m-ZrO2, Al–vacancy defect pair (AlZr–VO), charge 0, spin 1/2, on the O site with 3 Zr at a mean 2.09 Å, about C1 symmetry, nucleus: Zr with 6 O at 2.04 to 2.29 Å, 3.45 Å from the atom with the most spin; hybrid DFT (HSE06) (remark: hardly checked against measurements for such a metal; much of the isotropic part may be the PAW potential's error; the isotropic part is numerically unsure by about 3 MHz; the orbital term is left out, and may be large; the isotropic part lacks core polarization); smallest-magnitude principal value of the ⁹¹Zr hyperfine tensor -37.4 MHz; ⁹¹Zr principal hyperfine coupling constant of intermediate magnitude -46.6 MHz; ⁹¹Zr principal hyperfine coupling constant of largest magnitude -75.6 MHz
As vacancy near the Al2O3/GaAs(001) interface with As termination, 3.6 Å into the GaAs from interface 1, the upper As-terminated (001) face of GaAs against Al2O3, at a site bonded to 4 Ga; hybrid DFT (HSE06) (remark: one site in one model; the defect moves or rebonds away from this site); total spin moment in charge state +1 0.00 Bohr magnetons; shortest Ga···Ga separation across the vacancy, charge state +1 2.74 Å
trigonal Ni2Al3 [P-3m1], Ni vacancy migration, self-diffusion, chemical potentials bounded by the elemental phases or spontaneous vacancy formation, competing compounds not considered; optB86b-vdW on r²SCAN geometries (remark: the same calculation in r2SCAN missed its lab check; the whole cell distorts, so it may depend on the cell's size; diffusion in real samples may be far faster); Ni-rich activation energy for diffusion via equilibrium vacancies 4.32 eV; Al-rich activation energy for diffusion via equilibrium vacancies 2.77 eV
reaction Ir(EtCp)(chd)* → Ir(EtCp)* + chd* on Ir(111) precovered with 5.6 CO per nm², 1.61 nm² cell, chd: 1,3-cyclohexadiene; r²SCAN+rVV10//rev-vdW-DF2 (remark: the same calculation in rev-vdW-DF2 missed its lab check on clean surfaces' barriers; the barrier may be too high, as the path starts above the reactants' lowest state; any barrier to entering the layer is left out; DFT didn't follow the whole path); ETS relative to the gas-phase reactant -0.15 eV
rhombohedral ZnInGaO4 [R3m], P incorporated on the In sublattice (PIn), ordered model, q = +2, n_def = 1×10²⁰ cm⁻³, without phonon-carrier scattering; PBEsol (partly with r²SCAN force constants) + T-matrix and Boltzmann transport (remark: the same calculation in r2SCAN missed its lab check on dopants that give free carriers; the defect's scattering is probably a little low; the real, disordered material conducts heat much less well); average defect scattering rate of 0.5 THz phonons from the force-constant difference alone 0.034 ns⁻¹; average defect scattering rate of 1 THz phonons from the force-constant difference alone 0.56 ns⁻¹; average defect scattering rate of 1.5 THz phonons from the force-constant difference alone 3.0 ns⁻¹; average defect scattering rate of 2 THz phonons from the force-constant difference alone 15 ns⁻¹
sublimation 1/2 In2(C8H18As)2(Et)4(s) → InAsC12H28(g) (C8H18As has SMILES CC(C)(C)[As-]C(C)(C)C), molecular crystal, space group P2/c, Z = 2 in the primitive cell; rev-vdW-DF2 (remark: this method missed its lab check on differences between like compounds; probably too high, as the crystal has no thermal expansion or disorder); subl. entropy (298 K, 1 bar) 260 J/(mol K)
cuprite Cu2O, Na incorporated on the Cu sublattice (NaCu), lowest-energy configuration for each charge state; DFT (r2SCAN) (remark: not checked against measurements); lowest eigenvalue of the elastic dipole tensor in charge state 0 (positive for lattice expansion) 5.5 eV; middle principal value of the elastic dipole tensor Pij at q = 0 (positive = expands the crystal) 5.5 eV; largest principal value of the elastic dipole tensor in charge state 0 (positive for lattice expansion) 7.0 eV
Ru at the Cu(111)/Ta-terminated rock-salt TaN(111) coincidence interface, area per solute 0.72 nm², supercell with 13:9 surface cells, rotation angle 13.9°, in-plane strains in TaN of -2.3% and -2.3%; RPBE (remark: the same calculation in r2SCAN missed its lab check; an idealized interface, with no sites tried inside the TaN; the partner has distorted; the conductor would break within itself first); change in ideal work of separation per segregant atom, Rice-Wang thermodynamic model, segregant on the TaN fracture surface (negative if embrittling) -0.62 eV
reaction ScCp2Cl* → Sc(cyclo[CCHCHCHCH])CpCl* + H* on Al/Sc-terminated Al3Sc(111); harmonic transition-state theory on RPBE//rev-vdW-DF2 (remark: an adsorbate's ring lies on the surface, and has nearly left its metal); log10 of the reverse reaction rate per site in s⁻¹ at unit coverages and 300 °C 1.6
initially clean buckled-dimer Si(100)-p(2×2) with 10.2 Cl atoms added per nm², one impact of a neutral 50 eV Ar atom, perpendicular incidence, impact site 0.1 Å from the centre of the largest hollow among the top atoms, path missing Cl (1.1 Å below the top) by 0.29 Å and Si (3.0 Å below the top) by 0.60 Å, slab temperature 0 K, depth origin at the host's highest atom, increasing downward; r²SCAN molecular dynamics (remark: one trajectory, not a mean); shortest projectile–atom distance in the 0.8 fs snapshot 3.66 Å; shortest projectile–atom distance in the 5 fs snapshot 3.01 Å; shortest projectile–atom distance in the 9.2 fs snapshot 2.37 Å; shortest projectile–atom distance in the 13.5 fs snapshot 1.76 Å; shortest projectile–atom distance in the 18.8 fs snapshot 1.36 Å; shortest projectile–atom distance in the 20.1 fs snapshot 1.39 Å
amorphous In-Ga-Zn oxide (In:Ga:Zn = 1:3:6), O atom (bonded to 1 In and 3 Zn at 1.98 to 2.09 Å), defect-free, quenched sample 8; HSE06 on r²SCAN geometries (remark: such values missed their lab check; a learned potential made the glass); ¹⁷O C_Q 1.44 MHz
pristine Rh(111), F atom (in F5W; bonded to W; F-W 1.85 Å; one of 2 alike) of the adsorbed product of the step WF6 → WF5* + F*, at a coverage of 1.01/nm²; RPBE ΔSCF on r²SCAN+rVV10 geometries (remark: its lab check passed, but had no case like this; the product may have lower forms); BE(F 1s) relative to the Fermi edge with single-line experimental calibration 684.41 eV
bare AlAs (110) surface, reaction Te(C2H5)2(g) → TeC2H5* + C2H5* (dissociative adsorption; TeC2H5 goes to the As atom and C2H5 to the Al atom) at two bonded surface atoms (bare Al and bare As), simulation cell of area 1.36 nm²; transition-state theory on r²SCAN+rVV10 (remark: this method missed its lab check on barriers); log10 k for the surface reaction of the adsorbed reactant (k in s⁻¹, 400 °C) 1.8; log10 k for the surface reaction of the adsorbed reactant (k in s⁻¹, 550 °C) 3.9; log10 k for the surface reaction of the adsorbed reactant (k in s⁻¹, 700 °C) 5.4
ordered Hf0.5Zr0.5O2 [Pc], Al–N defect pair (AlHf–NO), ferroelectric orthorhombic phase with alternating (001) planes of Hf and Zr, q = +3, S = 1/2, at the O site neighboring 2 Hf and 1 Zr at 2.11 Å on average, near-C1 symmetry; PBEsol on HSE06 geometries; integrated spin density summed over all Al sites 0.02 electrons; integrated spin density summed over all Hf sites 0.01 electrons; integrated spin density summed over all N sites 0.52 electrons; integrated spin density summed over all O sites 0.43 electrons; integrated spin density summed over all Zr sites 0.03 electrons
fluorinated bixbyite Y2O3(111), with 3.1 F per nm², reaction Y* + CO(g) → Y(CO)* at a top Y atom (originally bonded to 3 O and 3 F), 1.94 nm² cell; ωB97M-V//r²SCAN+rVV10 (remark: not checked against measurements; a state may be metastable); ligand uptake energy (negative = exothermic) -0.19 eV
(101) surface of α-cristobalite SiO2 with 4.9 Q³ silanols/nm², band of the O-H stretch of weakly hydrogen-bonded OH bonded to Si (the higher in wavenumber of 2 such; 2 modes per cell) at the reacting site before the step O-SiMe3* + WF6 → O-WF5* + SiMe3F (earlier: SiMe3(NMe2) binds at O-H and loses NMe2 as HNMe2), simulation cell of 1.6 nm²; r²SCAN+rVV10 (remark: such values missed their lab check in r2SCAN+rVV10); harmonic band position averaged over modes with intensities as weights 3751 cm^-1; ω_harm (D in place of H) 2732 cm^-1
reaction Ni(tmeda)Cl2* → Ni(tmeda)Cl* + Cl* on Ni/Si-terminated NiSi(111) precovered with 3.9 I per nm², 1.54 nm² cell, tmeda: tetramethylethylenediamine; rev-vdW-DF2 (remark: this method missed its lab check on clean surfaces' barriers; it binds differently on the clean surface); transition-state energy relative to that on the clean surface, both referenced to the gas phase 0.90 eV
amorphous In-Ga-Zn-O (In:Ga:Zn = 2:3:1), O atom (neighbours Ga at 1.86 Å (which has 4 O), Ga at 1.91 Å (4 O), In at 2.11 Å (5 O); 3.36 Å from the defect) at an O vacancy holding one H (charge +1; as H on metal; the missing O was bonded to 1 In and 2 Ga; nearest metals Ga at 1.8 Å, In at 1.9 Å, Ga at 2.8 Å, Ga at 3.3 Å and Ga at 3.4 Å); DFT (r2SCAN) (remark: not checked against measurements; a learned potential made the glass; without the cell's charged background, about 0.2 eV higher per unit of positive charge; with the core hole its sign may differ); initial-state O 1s core-level binding energy shift relative to the O average in the defect-free film 0.10 eV; initial-state O 1s core-level shift (CLS) from the same atom's binding energy in the pristine structure 0.23 eV
O_i defect in amorphous In-Ga oxide, cation ratio In:Ga = 1:5, at a site where it rests at charge 0 as a peroxide ion, with O bonded to Ga at 1.86 Å, Ga at 2.35 Å, and O bonded to Ga at 2.04 Å, Ga at 2.19 Å, In at 2.32 Å; DFT (r2SCAN) (remark: a learned potential made the glass; not checked against measurements, and a related check on crystals missed; a single hole may be bound too weakly; one site in one model; includes a lasting rearrangement of the glass); effective correlation energy U_eff -0.51 eV
clean β-Si3N4(0001) slab, surface N atom (bonded to H and 2 Si; 0.3 Å below the adsorbate-free surface's top heavy atom) beside reacted hexafluoroacetylacetone (enol) (split into C5HF6O2 (on N and Si) and H (on N)), at a coverage of 0.67/nm²; r²SCAN+rVV10 (remark: the surface is metastable, as it has a lower form; other products may be lower); interatomic distance between bonded N and H atoms 1.01 Å; shortest N–Si bond 1.69 Å; longest N-Si bond distance 1.70 Å
hydroxylated α-Al2O3(0001) slab bearing 15.3 bridging OH per square nanometer of surface, band of the bend of OH bonded to two Al (mixed with the Al-O stretch of O bonded to two Al and Zn; the 3rd highest in wavenumber of 4 such; 4 modes per cell) at the reacting site after the step O-SiMe3* + ZnEt2 → O-ZnEt* + SiMe3Et (earlier: SiMe3(NMe2) binds at O-H and loses NMe2 as HNMe2), simulation cell of 1.4 nm²; DFT (PBEsol) (remark: such values missed their lab check in r2SCAN+rVV10; another conformer than in r2SCAN+rVV10; the product may have lower forms; less sure, as it couples to atoms that were held); harmonic band position averaged over modes with intensities as weights 779 cm^-1
tetragonal ordered Mg0.5Zn0.5Se [P-4m2], Nb incorporated on the Mg sublattice (NbMg), alloy with ordered site occupancies; r²SCAN+rVV10 with HSE06 band edges (remark: less sure for a partly filled d or f shell; the host's gap may be too narrow); (+1/+2) level relative to the valence band maximum 0.90 eV; (+1/+2) level's depth below the conduction band minimum 2.04 eV; (0/+1) level relative to the valence band maximum 2.54 eV; (0/+1) level's depth below the conduction band minimum 0.40 eV
Si0.5Ge0.5(100)-2×1 with 1 ML of H (one on every dimer atom), Si atom (in C4H12NSi; bonded to 2 H and N, and to Si of the surface) of the adsorbed product of the step Si-H* + SiH2(NEt2)2 → Si-SiH2(NEt2)* + HNEt2, at a coverage of 0.82/nm²; r²SCAN+rVV10 (remark: one random arrangement of the alloy; the product may have lower forms); interatomic distance between bonded Si and H atoms 1.49 Å; interatomic distance between bonded Si and N atoms 1.71 Å; d(Si–Si) to the surface 2.36 Å; height above the topmost non-hydrogen atom of the adsorbate-free surface 2.1 Å
HfO2 + 12.5 at.% Tb (cation basis), orthorhombic Pbca, antipolar, with 3.12% of O sites empty to balance the dopant charge, fully relaxed, single Hf28Tb4O62 SQS; r²SCAN+rVV10; cell volume per cation 33.87 Å^3